First-principles data

Compound & Symmetry & Case & Theory & EA [eV] \\
\hline
ordered Si0.5Ge0.5 & Cm & (010) surface, 5.9 Å film, hydrogen-capped & DFT-LDA & 3.26 \\